Computed values

Rb2LiRhH6 [P-3m1], neutral lithium vacancy (V_Li), supercell of 60 atoms by r2SCAN meta-GGA -> mean outward shift of the defect site's first shell of neighbours 0.168 Å, largest shift of a host atom 0.169 Å
Fe2NiGa [P4/mmm], neutral iron on the gallium site (Fe_Ga), supercell of 32 atoms by DFT (PBEsol) -> mean outward shift of the defect site's first shell of neighbours -0.015 Å, largest shift of a host atom 0.020 Å
Fe6AlGe [P-6m2], neutral iron vacancy (V_Fe) (site 1 of 2), supercell of 24 atoms by r2SCAN meta-GGA -> mean outward shift of the defect site's first shell of neighbours -0.011 Å, largest shift of a host atom 0.055 Å
CaMoO4 (calcium molybdate) [I4_1/amd], neutral oxygen vacancy (V_O), supercell of 48 atoms by r2SCAN meta-GGA -> mean outward shift of the defect site's first shell of neighbours 0.206 Å, largest shift of a host atom 0.215 Å
RuFeP4 [P2/m], neutral ruthenium vacancy (V_Ru), supercell of 24 atoms by r2SCAN meta-GGA -> mean outward shift of the defect site's first shell of neighbours -0.085 Å, largest shift of a host atom 0.231 Å
Sn2Ge5Si9 [P1], neutral tin vacancy (V_Sn) (next to 1 Ge and 3 Si), supercell of 32 atoms by r2SCAN meta-GGA -> mean outward shift of the defect site's first shell of neighbours -0.742 Å, largest shift of a host atom 2.434 Å
Mg3Cd3S2Te4 [P1], neutral magnesium vacancy (V_Mg) (site 3 of 3), supercell of 36 atoms by r2SCAN meta-GGA -> mean outward shift of the defect site's first shell of neighbours -0.018 Å, largest shift of a host atom 0.300 Å
cryolite (sodium aluminum fluoride), neutral sodium vacancy (V_Na) (8-fold site), supercell of 40 atoms by r2SCAN meta-GGA -> mean outward shift of the defect site's first shell of neighbours 0.135 Å, largest shift of a host atom 0.177 Å
Sc4GeC2Bi [P-6m2], neutral scandium vacancy (V_Sc) (site 2 of 2), supercell of 32 atoms by r2SCAN meta-GGA -> mean outward shift of the defect site's first shell of neighbours 0.120 Å, largest shift of a host atom 0.344 Å
Ga6AlN7 [Cm], neutral gallium vacancy (V_Ga) (site 1 of 6), supercell of 28 atoms by r2SCAN meta-GGA -> mean outward shift of the defect site's first shell of neighbours 0.183 Å, largest shift of a host atom 0.207 Å
RuCo4Ni3 [Pmmm], neutral nickel vacancy (V_Ni) (next to 8 Co, 2 Ni and 2 Ru), supercell of 32 atoms by DFT (PBEsol) -> mean outward shift of the defect site's first shell of neighbours -0.028 Å, largest shift of a host atom 0.081 Å
DyFe4Cu3O12 [Im-3], neutral Cu vacancy, 40-atom cell by DFT (PBEsol) -> mean outward shift of the defect site's first shell of neighbours 0.070 Å, largest shift of a host atom 0.077 Å
NbNi4Al5 [P4/mmm], neutral aluminum vacancy (V_Al) (site 3 of 3), supercell of 40 atoms by r2SCAN meta-GGA -> mean outward shift of the defect site's first shell of neighbours -0.035 Å, largest shift of a host atom 0.059 Å
Ti5WMn4 [P4/mmm], neutral manganese on the tungsten site (Mn_W), supercell of 40 atoms by DFT (PBEsol) (remark: doubtful) -> mean outward shift of the defect site's first shell of neighbours -0.033 Å, largest shift of a host atom 0.061 Å
Sc4Pt2AgCu [R-3m], neutral copper on the silver site (Cu_Ag), supercell of 32 atoms by r2SCAN meta-GGA -> mean outward shift of the defect site's first shell of neighbours -0.029 Å, largest shift of a host atom 0.055 Å
ScPt2Zn [I4/mmm], neutral zinc on the scandium site (Zn_Sc), supercell of 32 atoms by r2SCAN meta-GGA -> mean outward shift of the defect site's first shell of neighbours -0.041 Å, largest shift of a host atom 0.051 Å
κ-Co3AlC [Pm-3m], neutral C vacancy, 35-atom cell by DFT (PBEsol) -> mean outward shift of the defect site's first shell of neighbours -0.072 Å, largest shift of a host atom 0.098 Å
TaCo [P63/mmc], neutral Ta-on-Co antisite, 36-atom cell by r2SCAN meta-GGA -> mean outward shift of the defect site's first shell of neighbours 0.073 Å, largest shift of a host atom 0.190 Å
Ti4Co7Si6 [Im-3m], neutral silicon vacancy (V_Si), supercell of 34 atoms by r2SCAN meta-GGA -> mean outward shift of the defect site's first shell of neighbours 0.015 Å, largest shift of a host atom 0.177 Å
Sc5ZrSb6 [C2/m], neutral scandium vacancy (V_Sc) (site 2 of 3), supercell of 48 atoms by r2SCAN meta-GGA -> mean outward shift of the defect site's first shell of neighbours -0.039 Å, largest shift of a host atom 0.049 Å
Y2Pt5Cu5 [Pmmm], neutral Cu-on-Y antisite (18-fold site), 24-atom cell by r2SCAN meta-GGA -> mean outward shift of the defect site's first shell of neighbours -0.020 Å, largest shift of a host atom 0.223 Å
CdHg3Te4 [R3m], neutral Te vacancy (site 3 of 4), 32-atom cell by r2SCAN meta-GGA -> mean outward shift of the defect site's first shell of neighbours -0.336 Å, largest shift of a host atom 2.676 Å
TiMo3S6Se2 [Pmm2], neutral Mo-on-Ti antisite, 48-atom cell by r2SCAN+D3(BJ) -> mean outward shift of the defect site's first shell of neighbours -0.011 Å, largest shift of a host atom 0.085 Å
MgLaSn [P63/mmc], neutral La vacancy (site 1 of 2), 36-atom cell by DFT (PBEsol) -> mean outward shift of the defect site's first shell of neighbours -0.288 Å, largest shift of a host atom 0.982 Å
Sr3ScTi2O9 [P-3m1], neutral titanium vacancy (V_Ti), supercell of 30 atoms by r2SCAN meta-GGA -> mean outward shift of the defect site's first shell of neighbours 0.094 Å, largest shift of a host atom 0.240 Å
TiPtPd [Pnma], neutral platinum vacancy (V_Pt), supercell of 24 atoms by r2SCAN meta-GGA -> mean outward shift of the defect site's first shell of neighbours -0.053 Å, largest shift of a host atom 0.244 Å
MgZrRhNi [F-43m], neutral zirconium on the magnesium site (Zr_Mg), supercell of 32 atoms by r2SCAN meta-GGA -> mean outward shift of the defect site's first shell of neighbours -0.042 Å, largest shift of a host atom 0.065 Å
FeNiZn2 [P4mm], neutral nickel on the zinc site (Ni_Zn) (next to 4 Fe and 8 Zn), supercell of 32 atoms by DFT (PBEsol) -> mean outward shift of the defect site's first shell of neighbours -0.041 Å, largest shift of a host atom 0.063 Å
Fe3PtPdNi3 [P4mm], neutral Ni-on-Fe antisite (next to 4 Fe, 4 Ni and 4 Pd), 32-atom cell by r2SCAN meta-GGA -> mean outward shift of the defect site's first shell of neighbours -0.012 Å, largest shift of a host atom 0.028 Å
In4ClI3 [Cmmm], neutral I-on-Cl antisite, 32-atom cell by r2SCAN meta-GGA (remark: doubtful: the cell's symmetry or starting geometry may have kept it from a lower structure) -> mean outward shift of the defect site's first shell of neighbours 0.207 Å, largest shift of a host atom 0.283 Å
CdZnIn4O8 [R3m], neutral cadmium on the zinc site (Cd_Zn), supercell of 56 atoms by r2SCAN meta-GGA -> mean outward shift of the defect site's first shell of neighbours 0.143 Å, largest shift of a host atom 0.157 Å
Mg4CdZnSe6 [P2/m], neutral Mg vacancy (site 1 of 2), 24-atom cell by r2SCAN meta-GGA -> mean outward shift of the defect site's first shell of neighbours 0.075 Å, largest shift of a host atom 0.152 Å